Computed values

rMS-RPBEl run on Ti₂MnRu in Fm-3m finished: ΔEf = -0.52 eV atom⁻¹
GGA-PBEsol run on IrSiSe in P2₁/c finished: ΔEf = -0.61 eV atom⁻¹
WC run on strontium trisulfide (SrS₃) in P-42₁m finished: ΔEf = -1.10 eV atom⁻¹
MACE-MPA-0 (machine-learned potential) run on Ba2PdAgC in P4/mmm finished: ΔEf = -0.07 eV atom⁻¹
GGA-PBEsol run on Cs₂SnCl₄Br₂ in I4/mmm finished: ΔEf = -1.53 eV atom⁻¹
r²SCAN run on Na₃TaSe₄ in I-42m finished: ΔEf = -1.14 eV atom⁻¹
SevenNet-0 (machine-learned potential) run on SrCaCdGa in F-43m finished: ΔEf = -0.37 eV atom⁻¹
optB88-vdW run on TaAu in P4/nmm (remark: doubtful: it includes the strain energy of another functional's geometry) finished: ΔEf = -0.12 eV atom⁻¹